With hybrid DFT (HSE06), we obtain for a neutral missing As atom (6-fold site) in As4CaPd6 (P-6m2) (cell size N_atoms = 33) a density of states within about 0.4 eV of the Fermi level of 0.418 states/eV per atom.
Calculations on Ca2Sr5 (C2/c) with DFT (r2SCAN) (remark: doubtful: it includes the strain energy of another functional's geometry) yield an energy of formation of 0.03 eV per atom.
Calculations on a film, in (010) orientation, of CaN6Zr5 (around 15 Å thick, {110} surface in the parent cubic setting, substitutional As on the outermost N sites) with hybrid DFT (HSE06) yield a work function of 4.44 eV.
With DFT (r2SCAN), we obtain for Ir substituting for Pb in PbSe2 (I4/mcm) (1 in 8) a mean distance from the doped site to its 8 nearest neighbours of 2.857 Å and a change in volume per atom of -1.484 %.